Simulation summary

Crystal, Case, Method, Remark, Result
VOCl3 adsorbed on hydroxylated α-cristobalite SiO2(101) with 4.9 single Si–OH groups per nm², "adsorbed as the whole molecule, 0.61 per square nanometre", r2SCAN+rVV10, this method missed its lab check, E_ads (negative for stable adsorption) -0.53 eV
bare TiN(100), "reaction Mo(MeCp)(CO)2(NO) → O* + C8H7MoNO2* (Mo(MeCp)(CO)2(NO) = dicarbonyl(methylcyclopentadienyl)(nitrosyl)molybdenum), 1.16 nm² cell", RPBE//r2SCAN+rVV10, r2SCAN+rVV10 missed its lab check on barriers, activation barrier relative to the adsorbed state 0.56 eV; E_TS − E(separated reactants) 0.16 eV
"In-Ga-Zn oxide (amorphous, 4:2:3 metal atomic ratio)", "In atom (bonded to 5 O; 3.43 Å from the defect) at an O vacancy holding one H (charge -1; as H on metal; the missing O was bonded to 2 In and 1 Zn; nearest metals In at 1.7 Å, In at 2.1 Å, Zn at 2.1 Å, In at 3.4 Å and In at 3.5 Å)", r2SCAN, "not checked against measurements; a learned potential made the glass; metals trap two of the electrons, and in HSE06 such forms are almost never as stable as charge +1; without the cell's charged background, about 0.2 eV higher per unit of positive charge; with the core hole its sign may differ", In 1s XPS binding energy shift (initial-state approximation) referenced to the mean of all In sites in the defect-free film 0.35 eV; initial-state In 1s core-level binding energy shift relative to the same atom in the defect-free structure -0.21 eV
a-In-Zn-O (cation ratio In:Zn = 5:1), "In atom (bonded to 6 O; 3.89 Å from the defect) at an O vacancy holding two H (charge 0; as two H on metals; the missing O was bonded to 4 In and 1 Zn; nearest metals Zn at 1.7 Å, In at 2.4 Å, In at 2.6 Å, In at 2.7 Å and In at 2.7 Å)", HSE06 on r2SCAN geometries, "such values missed their lab check, which had only other elements; a learned potential made the glass", QCC C_Q for In-115 216 MHz